Computed values

Si(100)-(2×1):OH,H (1 OH + 1 H per dimer, all OH on one side of the row), reaction O-H* + O-Sn(NMe2)3* → (O)2Sn(NMe2)2* + HNMe2 (later ligand exchange; following O-H* + Sn(NMe2)4 → O-Sn(NMe2)3* + HNMe2; the grafted Sn is bonded to one O of the surface), cell area 1.18 nm² by r²SCAN+rVV10 (remark: may be largely strain) -> length of the new Sn-O bond in the product 1.99 Å
(101) surface of α-cristobalite SiO$_2$ with 4.9 Q³ silanols per nm², reaction O-SnBr3* + H2O → O-SnBr2(OH)* + HBr (co-reactant's ligand exchange; following O-H* + SnBr4 → O-SnBr3* + HBr; the grafted Sn is bonded to one O of the surface), cell area 1.63 nm² by r²SCAN+rVV10 -> length of the new Sn-O bond in the product 1.95 Å, length of the new H-O bond in the product 0.98 Å